Calculated properties

[DFT-PBEsol] Pt7Ag5 [Pmm2, orthorhombic], neutral platinum-on-silver antisite (next to 5 Ag and 7 Pt), 36-atom simulation cell, Pt-rich chemical potentials: formation energy = 0.16 eV